First-principles data

According to DFT (PBEsol), rhombohedral Be<sub>3</sub>CdSe<sub>3</sub>Te (R3m, #160) has a C13 of 36.05 GPa, a C33 of 113.6 GPa, a C44 of 28.68 GPa, a Poisson's ratio (Voigt–Reuss–Hill average) of 0.285, a longitudinal sound velocity v<sub>l</sub> (polycrystalline) of 4.647 km/s and a polycrystalline shear wave velocity of 2.546 km/s.
At the PBEsol+D3(BJ) level, tetragonal CuLa<sub>2</sub>LiO<sub>2</sub>Se<sub>2</sub> (P-4m2, #115) shows a C13 of 60.65 GPa, a C33 of 100.8 GPa, a C44 of 57.25 GPa, a Poisson's ratio (Voigt–Reuss–Hill average) of 0.252, a longitudinal sound velocity v<sub>l</sub> (polycrystalline) of 4.899 km/s and a polycrystalline shear wave velocity of 2.821 km/s.
According to DFT (r2SCAN), MgSiO3 (R3c) has a C13 of 119.8 GPa, a C33 of 414.4 GPa, a C44 of 147.3 GPa, a Poisson's ratio (Voigt–Reuss–Hill average) of 0.236, a longitudinal sound velocity v<sub>l</sub> (polycrystalline) of 10.69 km/s and a polycrystalline shear wave velocity of 6.287 km/s. When MgSiO3 (bridgmanite, Pnma) is measured, the longitudinal speed of sound is 10.94 km/s. When MgSiO3 (orthorhombic) is measured, the Poisson's ratio is 0.216 (single crystal, 298 K, Hill average from single-crystal elastic constants, Brillouin scattering). When MgSiO3 (perovskite, Pnma) is measured, the transverse speed of sound is 6.53 km/s (298 K).
According to DFT (PBEsol), hexagonal TlRbS<sub>2</sub> (P-6m2, #187) has a C13 of 7.81 GPa, a C33 of 25.29 GPa, a C44 of 11.07 GPa, a Poisson's ratio (Voigt–Reuss–Hill average) of 0.322, a longitudinal sound velocity v<sub>l</sub> (polycrystalline) of 2.572 km/s and a polycrystalline shear wave velocity of 1.318 km/s.